Calculated properties

Calculations on the (001) surface of Sb2Te5O16F8 (P1) with r²SCAN+rVV10 yield a semilocal EA of 7.49 eV and a semilocal IP of 9.95 eV.
With r2SCAN, we obtain for Nb3NiSi3 (Immm) an enthalpy of formation of -0.7 eV/atom.
With our DFT code (PBEsol), we obtain for Si: the Si(001) surface with 2 P and 2 H added, structure e972ed a net change in energy since the start of 0.26 eV.
With VASP (PBEsol), we obtain for Ge, doped with 10^19.92 cm⁻³ Ga, grown at 900 °C (remark: an upper limit) a log10 of the compensating charge concentration in cm⁻³ of 12.
With PBE, we obtain for the TaC gate on 2.5 nm HfO2 with a 0.5 nm SiO2 interfacial layer and 3 N in the oxygen plane a W_sep of 6.47 J/m2.
When ThRh (Cmcm) is measured, the formation enthalpy is -232.6 kJ/mol, or -1.205 eV/atom (orthorhombic, 298 K). With r2SCAN, we obtain for CrB-type ThRh an enthalpy of formation of -1.0 eV/atom.
With r2SCAN, we obtain for Ca1 Ho2 Ni2 (C2/m, #12) (remark: 4f levels left out) a computed bandgap energy of 0.0 eV.
With r²SCAN+rVV10, we obtain for the (01-12) surface plane of Ag1 F6 Li1 (R-3, #148) a semilocal IP of 10.42 eV and a semilocal EA of 8.64 eV.
Calculations on WSe2, doped with 10^17.5 cm⁻³ As, grown at 1100 °C with anion share 0.12 and 10^0 bar of hydrogen with our DFT code (r²SCAN) yield a log10 of the free hole concentration p in cm⁻³ of 17.32, an E_A − E_V of 0.0903 eV, a log10 of the solubility limit in cm⁻³ of 20.21 and a dopant chemical potential relative to saturation of -0.993 eV.
With r2SCAN, we obtain for Np1 O1 Se1 (P4/nmm, #129) (face: (0 0 1)) a Wulff-shape surface energy Σγ_hkl A_hkl/ΣA_hkl of 0.59 J/m2, a percentage of total facet area from the dominant form in the equilibrium morphology of 64 %, an elongation of the Wulff polyhedron of 1 and a contribution of {001} to the surface area of the equilibrium crystal shape (ECS) of 64 %.
Calculations on F4 Sr1 Tl2 (I4/mmm, #139) with HSE06 yield a computed smallest direct gap of 4.66 eV.
Calculations on Mg2 Pd1 Rh2 Sn4 (P3m1, #156) with r2SCAN yield a mass per unit volume of 7.43 g/cm^3, an energy relative to competing phases of 17 meV/atom, a cohesive energy of 3.97 eV/atom and a N(E_F) of 0.46 per eV per atom.
With r2SCAN, we obtain for Ni1 Si1 Y1 (P4/nmm, #129) an enthalpy of formation of -0.8 eV/atom.
With r2SCAN, we obtain for dibismuth trisulfate (R-3, #148) a mean atomic volume of 17 Å^3/atom.
Calculations on Na(Hg) in Br1 Hg3 I1 Te2 (C2/m, #12) with the study of a defect (r²SCAN+rVV10, against HSE06's band edges, with one trapped carrier's self-interaction removed) yield a defect formation energy at mid-gap under the most favorable growth conditions of 1.12 eV.
With PBE, we obtain for the (0001) surface plane of Hf2 W6 Y1 (P-3m1, #164) a work function of 2.6 eV.
With r2SCAN, we obtain for C2 Sc1 Ta1 (R-3m, #166) a magnetic moment per atom of 0.0 μB/atom.
Calculations on cubic antiperovskite K3OBr with r2SCAN yield an enthalpy of formation of -1.5 eV/atom.
Calculations on NiAs-type CuSn (P63/mmc) with r2SCAN yield an enthalpy of formation of 0.0 eV/atom.
Calculations on As6 O25 Si5 (R-3, #148) with r2SCAN yield a mass per unit volume of 3.47 g/cm^3, an energy relative to competing phases of 32 meV/atom and a cohesive energy of 5.03 eV/atom.
With PET-MAD, on a structure that it relaxed and DFT didn't, we obtain for the (201) surface plane of In1 La2 Ni2 (P4/mbm, #127) an E_ads(N) (MLIP relaxation and energy) of -1.44 eV.
Calculations on Ge: germanium with 2 N and 1 Si added, in charge state +2, structure 9b9d8d with our DFT code (PBEsol) yield a net change in energy since the start of -3.61 eV.
With r2SCAN, we obtain for Sm2Hf2O7 pyrochlore a shear modulus G of 102 GPa and an E-modulus of 259 GPa.
Calculations on the (001) surface of LaReSi (P4/nmm) with r2SCAN yield a surface formation energy of 0.4 J/m2.
Calculations on Ac1 B2 C2 Th1 (C2/m, #12) with r2SCAN yield an energy relative to competing phases of 38 meV/atom and a N(E_F) of 0.34 per eV per atom.
Calculations on CmNiSi3 (I4mm) with r2SCAN yield a largest atomic magnetic moment of 6.75 μB, a saturation magnetic polarisation J_s of 1.00 T, a magnitude of the spin polarization at the Fermi level of 21 % and a ferromagnetic stabilization energy relative to the lowest competing magnetic order of 9 meV per magnetic atom.
Calculations on Ca2 Cu1 Si1 (Amm2, #38) with r2SCAN yield a largest atomic magnetic moment of 0.01 μB, a saturation magnetic polarisation J_s of 0.01 T and a magnitude of the spin polarization at the Fermi level of 7 %.
With PBE, we obtain for Ba2Pt (R-3m) an enthalpy of formation of -0.7 eV/atom.
With r2SCAN, we obtain for B6 Ga5 O18 Sc1 (C2, #5) a mass per unit volume of 4.69 g/cm^3, an energy relative to competing phases of 7 meV/atom and a cohesive energy of 6.04 eV/atom.
With HSE06, we obtain for aluminum fluoride oxide (Pmmn, #59) a computed smallest direct gap of 7.72 eV.
Calculations on GaN: GaN with 2 C and 1 Si added, and 1 Ga and 1 N removed, in charge state +2, structure 1a5408 with our DFT code (PBEsol) yield a net change in energy since the start of -0.72 eV.
Calculations on As1 Si2 Te1 Zr2 (I4/mmm, #139) with r2SCAN yield a mean atomic volume of 22 Å^3/atom.